Crystal & Symmetry & Case & Method & Remark & Result \\
\hline
Cd$_5$Hg$_2$Te$_7$ & Cm & neutral Hg-on-Te antisite (site 6 of 7), 42-atom supercell & hybrid DFT (HSE06) & doubtful & computed maximum gap around the Fermi energy 0.471 eV \\
TiNb (001) surface & P4/nmm & film thickness 12.8 Å & DFT-PBEsol & - & surface energy γ 1.72 J m⁻² \\
Na$_8$Mo$_2$N$_4$S$_3$O & P1 & - & DFT-PBEsol & doubtful: the cell and its end members may not have kept one structure & E$_{mix}$ (ref. Na$_4$MoN$_2$O$_2$ and Na$_4$MoN$_2$S$_2$, both P$\bar{1}$) 8.506 meV per atom \\
TiRh3 & Pm-3m & Ga substituting for Ti, 1 in 8 & DFT (r2SCAN) & - & substitution energy 1.34 eV \\
AuAg$_{14}$Bi & Amm2 & neutral O in an interstitial position, 32-atom supercell & DFT (r2SCAN) & - & largest displacement of a host atom 0.295 angstrom \\
NbMo$_3$S$_2$Se$_6$ & P3m1 & neutral Mo-site vacancy (site 3 of 3), 36-atom supercell, referenced to the pure elements & rev-vdW-DF2 & - & formation enthalpy 5.47 eV \\
YPdZn & P-62m & (10-10) surface, 12.5 Å film & DFT-PBEsol & - & electronic density of states near the Fermi level (within about 0.2 eV) 0.757 states/eV per atom \\
Th2Al2C3 & Pnnm & (010) surface, 11.5 Å film & optPBE-vdW & - & work function 3.33 eV \\
LaCu$_4$Ga$_6$ & P$\bar{6}$m2 & Pb-for-Ga substitution (12-fold site), 1-in-18 replacement & r²SCAN+SOC & - & electronic density of states near the Fermi level (within about 0.4 eV) 0.313 states/eV per atom \\
Ni$_3$Cu$_4$ & R3m & Ag-for-Cu substitution (site 1 of 4), doped with 25% silver & DFT-PBEsol & - & electronic density of states near the Fermi level (within about 0.4 eV) 0.949 states/eV per atom; spin polarization ratio near the Fermi energy -26.37 %; M$_{tot}$ per cell 0.769 Bohr magnetons; largest local magnetic moment (spin contribution) 0.492 Bohr magnetons \\
BaAg$_4$Sb$_2$ (100) surface & P4$_2$/mnm & film thickness 4.2 Å & DFT (r2SCAN) & - & surface energy γ 0.66 J m⁻² \\
Cs2AgFeCl6 & Fm-3m & (110) surface, 14.3 Å film & DFT (r2SCAN) & not the ground state & EA 5.44 eV \\
HfSi$_2$C$_3$ & Imm2 & - & DFT-PBEsol & - & incompressibility 190 GPa \\
zinc-blende ZnO & - & Pd-for-Zn substitution, 1-in-16 replacement & r²SCAN+rVV10 & - & substitution energy 4.57 eV \\
Y$_5$Ir$_2$ (001) surface & C2/c & film thickness 3.5 Å & v2-sregTM & - & electronic density of states near the Fermi level (within about 0.2 eV) 1.150 states/eV per atom \\
YPtAg$_2$ & I4/mmm & neutral Ag-site vacancy, 36-atom supercell, referenced to the pure elements & DFT-PBEsol & - & formation enthalpy 0.94 eV \\